DFT results

formula & symmetry & system & method & number of unpaired spins in charge state +1 & number of unpaired spins in charge state 0 \\
\hline
diamond-cubic Ge & Fd-3m, cubic & point defect P$_{Ge}$ & r2SCAN with HSE06 band edges & 0.00 & 1 \\